compound & space group & theory & overall share of the conduction edge's spins on one axis in r2SCAN [%] & valley splitting of the valence edge in r2SCAN [meV] \\
\hline
CuBe2GaTe4 & #82 & r2SCAN with spin-orbit coupling & 50 & 0.000 \\